Simulation summary

Within DFT-HSE06, AgLiGeO3 (P212121, no. 19) is found to have a Li–neighbour distance averaged over the 2 closest atoms of 1.967 angstrom.